[a learned potential (on structures that it relaxed and DFT didn't)] Na3NbO4 in C2/m, ion: Na, by: interstitial, directions: 1: MLIP migration barrier of interstitial Na along the lowest-energy path = 0.29 eV